{"formula": "Tl2Ba2O5", "sg": "Pnma", "xc": "r2SCAN", "r2SCAN electronic dielectric constant": 5.48}
{"formula": "ScSn2NbO6", "sg": "Pc", "xc": "r2SCAN+rVV10", "E_f [eV/atom]": -2.52}
{"formula": "FeTiReO7", "sg": "R3", "xc": "r2SCAN+U", "crystal density [g/cm³]": 3.59}
{"formula": "Na2B2F7(BF4)", "sg": "C2", "xc": "PBE", "volume per atom [Å³/atom]": 19.4}
{"formula": "Zr5Sb3", "sg": "P63/mcm", "xc": "r2SCAN", "crystal density [g/cm³]": 7.54, "E_compound − E_competing phases [meV atom⁻¹]": 10, "E_coh [eV/atom]": 5.26, "Fermi-level density of states [per eV per atom]": 0.70}
{"formula": "Ca3MnAgBi3", "sg": "Cc", "xc": "r2SCAN+rVV10", "E_f [eV/atom]": -0.71}
{"formula": "ordered Cs0.75Li0.25Pb", "sg": "Cmcm", "xc": "r2SCAN", "calculated band-gap energy [eV]": 0.06}
{"formula": "GdCo2Ni4Si4", "sg": "Amm2", "xc": "r2SCAN", "maximum atomic magnetic moment μ_max [μ_B]": 6.99, "net magnetization [T]": 0.69, "absolute DOS spin polarization at EF [%]": 19, "energy gain of the FM state over the most stable alternative spin configuration [meV per magnetic atom]": 2}
{"formula": "Li2VCl4", "sg": "Imma", "xc": "r2SCAN+U", "calculated minimum direct band gap [eV]": 3.28}
{"formula": "NiTa2N2", "sg": "I4/mmm", "xc": "r2SCAN", "net spin moment [μ_B/atom]": 0.00}
{"formula": "Na2PdS2", "sg": "Immm", "case": "spin-paired calculation", "xc": "r2SCAN", "crystal density [g/cm³]": 3.65, "E_coh [eV/atom]": 3.41}
{"formula": "MnBe4P", "sg": "F-43m", "xc": "r2SCAN", "net spin moment [μ_B/atom]": 0.00}